Computed values

SiCl4 adsorbed on Si-terminated tetragonal WSi2(112) precovered with 4.8 Cl per nm², 1.24 nm² cell by rev-vdW-DF2 (remark: this method missed its lab check on clean surfaces) → adsorption energy (negative if bound) -0.26 eV, change in adsorption energy from the clean surface (positive if weaker) 0.15 eV
SiI3OCH3 adsorbed on Si-terminated ZrSi2(021) (axes c < a < b) by RPBE//rev-vdW-DF2 (remark: the same calculation in rev-vdW-DF2 missed its lab check) → adsorption energy (negative if bound) 0.24 eV, formation energy (against CH4(g), H2O(g), SiH4(g), HI(g) and H2(g)) -0.92 eV
BCl3 adsorbed on a diamond (111) slab with each outermost C capped by one H, molecular adsorbate, areal density 1.14 nm⁻² by HSE06-D3//r2SCAN+rVV10 (remark: not checked against measurements) → adsorption energy (negative if bound) -0.37 eV
ZrCp(NMe2)3 adsorbed on bare θ-TaN(0001), ending in Ta, molecular adsorbate, areal density 1.12 nm⁻² by vdW-DF2 (remark: the same calculation in r2SCAN+rVV10 missed its lab check; partly dissociated, with a bond stretched by over 18%; the surface is metastable, as it has a lower form; at best metastable, as a reacted form is lower in r2SCAN+rVV10) → adsorption energy (negative if bound) -2.24 eV
Si2Cl6 adsorbed on Si-terminated C54-TiSi2(111) precovered with 1.7 C6H6 per nm², 1.82 nm² cell by optB88-vdW//rev-vdW-DF2 (remark: the same calculation in rev-vdW-DF2 missed its lab check on clean surfaces) → adsorption energy (negative if bound) -0.99 eV
Sn(NMe2)4 adsorbed on hydroxylated wurtzite ZnO(10-10), with 3.0 terminal OH, 3.0 bridging OH and 3.0 H2O per nm², molecular adsorbate, areal density 0.75 nm⁻² by ωB97M-V//r2SCAN+rVV10 (remark: not checked against measurements; at best metastable, as a reacted form is lower in r2SCAN+rVV10) → adsorption energy (negative if bound) -1.14 eV
HCOOH(ads) on Br-precovered Mo(321) with an Br areal density of 6.3 × 10^14 cm⁻², A = 1.11 nm² by optB88-vdW//rev-vdW-DF2 (remark: the same calculation in rev-vdW-DF2 missed its lab check on clean surfaces) → adsorption energy (negative if bound) -0.87 eV, change in adsorption energy from the clean surface (positive if weaker) 0.89 eV
SiHCl3 adsorbate on RuSi(110) in the CsCl structure, terminated by both Ru and Si, carrying 14.4 preadsorbed Si per nm², A = 0.97 nm² by r2SCAN+rVV10//rev-vdW-DF2 (remark: the same calculation in rev-vdW-DF2 missed its lab check on clean surfaces) → adsorption energy (negative if bound) -0.43 eV
Si2H6 on fluorinated cubic bixbyite Y2O3(111) with F_br at 3.1 nm⁻², molecular adsorbate, areal density 0.52 nm⁻² by r2SCAN+rVV10 (remark: not checked against measurements) → adsorption energy (negative if bound) -0.77 eV
Si2H6 adsorbate on a clean InP(110) substrate, molecular adsorbate, areal density 0.68 nm⁻² by RPBE-D3//r2SCAN+rVV10 (remark: the same calculation in r2SCAN+rVV10 missed its lab check) → adsorption energy (negative if bound) -0.45 eV
SiH3(NiPr2) adsorbed on fluorinated rutile SnO2(110), with 4.7 terminal F and 4.7 bridging F per nm², coverage 0.78 per nm², intact by rev-vdW-DF2//r2SCAN+rVV10 (remark: not checked against measurements; its spin isn't that in which it was relaxed; the gap nearly closes, so it's sensitive to the cell and method; depends on the slab's thickness; at best metastable, as a reacted form is lower in r2SCAN+rVV10) → adsorption energy (negative if bound) -1.38 eV
H2O2 adsorbed on the (111) face of rhodium already covered with 1.9 cyclopentadienyl ligands per square nanometer, A = 1.57 nm² by rev-vdW-DF2 (remark: this method missed its lab check on clean surfaces) → adsorption energy (negative if bound) -0.72 eV
N2H4 adsorbed on the (10-15) face of ruthenium already covered with 1.8 cyclopentadienyl ligands per square nanometer, A = 1.69 nm² by RPBE//rev-vdW-DF2 (remark: the same calculation in rev-vdW-DF2 missed its lab check on clean surfaces) → adsorption energy (negative if bound) -0.63 eV
InMe3 adsorbed on GaAs(100)-(2×2), ending in As-S pairs, molecular adsorbate, areal density 0.78 nm⁻² by r2SCAN+rVV10 (remark: not checked against measurements; at best metastable, as a reacted form is lower in r2SCAN+rVV10) → adsorption energy (negative if bound) -0.90 eV
acetic acid adsorbed on hydroxylated α-Al2O3(1-102), with 4.1 terminal OH and 4.1 bridging OH per nm², molecular adsorbate, areal density 0.82 nm⁻² by HSE06-D3//r2SCAN+rVV10 (remark: not checked against measurements; a bond of the surface opens) → adsorption energy (negative if bound) -1.91 eV
Si2Cl6* on Si-terminated TaSi2(10-12) precovered with 11.8 Si*/nm², A = 1.53 nm² by rev-vdW-DF2 (remark: this method missed its lab check on clean surfaces) → adsorption energy (negative if bound) -0.68 eV, change in adsorption energy from the clean surface (positive if weaker) -0.16 eV
SiF4/bixbyite-In2O3(111) (clean surface), molecular adsorbate, areal density 0.56 nm⁻² by ωB97M-V//r2SCAN+rVV10 (remark: not checked against measurements; at best metastable, as a reacted form is lower in r2SCAN+rVV10) → adsorption energy (negative if bound) -1.66 eV
adsorbed CO on Ge(111):Cl with every surface Ge site bearing one Cl, molecular adsorbate, areal density 0.80 nm⁻² by ωB97M-V//r2SCAN+rVV10 (remark: not checked against measurements) → adsorption energy (negative if bound) -0.09 eV
CH4 on an isolated monolayer of MoSe2, molecular adsorbate, areal density 0.66 nm⁻² by r2SCAN+rVV10 (remark: not checked against measurements) → adsorption energy (negative if bound) -0.12 eV
CH2CNH adsorbed on Co/Si-terminated CoSi2(110) by optB88-vdW//rev-vdW-DF2 (remark: the same calculation in rev-vdW-DF2 missed its lab check) → adsorption energy (negative if bound) -2.43 eV, formation energy (against CH4(g), NH3(g) and H2(g)) 1.81 eV
EtSH adsorbed on GaN(0001), with three F for every four top Ga atoms, molecular adsorbate, areal density 0.95 nm⁻² by r2SCAN+rVV10 (remark: not checked against measurements; the slab has an unscreened polarization field; a bond of the surface opens) → adsorption energy (negative if bound) -1.91 eV
SiH2I2 adsorbed on Si-terminated tetragonal MoSi2(112) precovered with 5.6 I per nm², 1.24 nm² cell by optB88-vdW//rev-vdW-DF2 (remark: the same calculation in rev-vdW-DF2 missed its lab check on clean surfaces; the surface itself rearranges; the search may have missed a lower arrangement of the layer) → adsorption energy (negative if bound) -0.63 eV, change in adsorption energy from the clean surface (positive if weaker) 0.08 eV
MoO2Cl2 adsorbed on the unterminated zinc blende ZnS(110) surface, molecular adsorbate, areal density 0.82 nm⁻² by ωB97M-V//r2SCAN+rVV10 (remark: the same calculation in r2SCAN+rVV10 missed its lab check) → adsorption energy (negative if bound) -1.09 eV
PH3 adsorbate on Si–H-functionalized α-cristobalite SiO2(101) (Si–H: 4.9 nm⁻²), molecular adsorbate, areal density 0.61 nm⁻² by ωB97M-V//r2SCAN+rVV10 (remark: not checked against measurements) → adsorption energy (negative if bound) -0.20 eV